Calculated properties

We ran GGA-PBE on a neutral copper interstitial (Cu_i) in NiSb2O4 (space group P42/mbc, no. 135) (supercell size: 28 atoms) (remark: not the ground state; doubtful: the moment doesn't fit the electron count, so bands are partly filled on this k-mesh) and found that its net spin moment of the cell is 7.667 μB and its largest spin moment on one atom is 1.542 μB.